DFT results

Sc$_{2}$InGaO$_{6}$ (Cm, no. 8), substitutional Cl on the O site (Cl$_{O}$) (next to 1 Ga), site fraction 1/18 / GGA-PBEsol (remark: doubtful: it includes the strain energy of another functional's geometry) / substitutional energy 3.35 eV
rhombohedral BaTiO3 (R3m), Cs substituting for Ba, under -1.6% of biaxial strain in the (0001) plane, 1 in 7 / PET-MAD-S 1.6 (machine-learned potential) / substitutional energy 4.89 eV